r2SCAN predicts that Nd2Tl (P63/mmc, no. 194) has a net spin moment without 4f moments (with spin-orbit coupling) of 1.02 μB per formula unit.
r2SCAN+rVV10 gives Ca4SnTe5 (I4/mmm, no. 139) a bulk over shear modulus of 1.58, a longitudinal sound speed of 4.06 km/s, a transverse sound speed of 2.38 km/s, a mean sound speed of 2.64 km/s, a Debye temperature of 247 K and a minimum lattice thermal conductivity of 0.49 W/(m K).
r2SCAN predicts that La2Cu3Ga5 (P-4m2, no. 115) has an interband ε2 (0.5 eV) of 83, an interband ε2 (0.75 eV) of 44, an interband ε2 (1 eV) of 35, an interband ε2 (1.25 eV) of 33, an interband ε2 (1.5 eV) of 27 and an interband ε2 (2 eV) of 30.
r2SCAN+U predicts that MnRhGeO6 (P42nm, no. 102) has a bulk over shear modulus of 2.20, a longitudinal sound speed of 8.07 km/s, a transverse sound speed of 4.29 km/s, a mean sound speed of 4.80 km/s, a Debye temperature of 670 K and a minimum lattice thermal conductivity of 2.0 W/(m K).